## Bi2GeZr5 (No. 55)
DFT-r2SCAN results
average Bader volume of Zr: 18.3 Å3
average Bader volume of Ge: 27.1 Å3
average Bader volume of Bi: 32.6 Å3

## RbTa(PO4)2 (C2/m)
DFT-r2SCAN results
average Bader volume of Rb: 27.6 Å3
average Bader volume of Ta: 8.8 Å3
average Bader volume of P: 2.9 Å3
average Bader volume of O: 17.0 Å3